First-principles data

1. Al₄Ir₅Ge [#123], +2% strain along [110], no Poisson relaxation: GGA-PBEsol (remark: doubtful: the k-mesh, or the interpolation on it, may be too coarse; without LO-TO splitting) highest phonon wavenumber at q = 0 (without LO–TO splitting) 421 cm^-1
2. InSn₃O [#221], +1% (001) biaxial strain: r²SCAN (remark: without LO-TO splitting) highest phonon wavenumber at q = 0 (without LO–TO splitting) 76 cm^-1
3. LaPdGe2Si [I4mm], +1% biaxial strain in the (100) plane: r²SCAN (remark: without LO-TO splitting) highest phonon wavenumber at q = 0 (without LO–TO splitting) 330 cm^-1
4. Ge₂Sn₄SiC [#38]: PET-MAD-S 1.6 (machine-learned potential) (remark: without LO-TO splitting) highest phonon wavenumber at q = 0 (without LO–TO splitting) 516 cm^-1
5. Ti₅C₂N₃ [#187]: GGA-PBEsol (remark: without LO-TO splitting) highest phonon wavenumber at q = 0 (without LO–TO splitting) 670 cm^-1
6. LiCa2AgBr6 [R3], +1.5% uniaxial strain along [1-100]: PET-OMat-S (machine-learned potential) (remark: without LO-TO splitting) highest phonon wavenumber at q = 0 (without LO–TO splitting) 214 cm^-1
7. Ag₅La [#191]: optB88-vdW (remark: without LO-TO splitting) highest phonon wavenumber at q = 0 (without LO–TO splitting) 216 cm^-1
8. PbPdF₆ [#148], -2% (0001) biaxial strain: r²SCAN (remark: without LO-TO splitting) highest phonon wavenumber at q = 0 (without LO–TO splitting) 566 cm^-1